DFT results

Q: What does TASK give for RbBrF$_2$ (P6$_3$/mmc)?
A: The computed widest gap near the Fermi level is 4.142 eV and the computed gap between filled and empty levels is 4.142 eV.

Task: estimate the DFT (PBEsol) result for GaAl$_3$Li$_4$Se$_8$ (I$\bar{4}$m2) (remark: doubtful).
Answer: hole mass (harmonic mean over directions) 0.999 m_e